ωB97M-V//ωB97X-D3(BJ) run on gaseous Sb(SiMe3)⁺, doublet, rearranged, cation of: (trimethylsilyl)antimony finished: Eel(quartet) − Eel(doublet) = 0.27 eV
ωB97M-V//ωB97X-D3(BJ) run on gaseous FeH2(CO)2⁻, doublet, anion of: dicarbonyldihydridoiron (remark: spin-contaminated) finished: Eel(quartet) − Eel(doublet) = 0.30 eV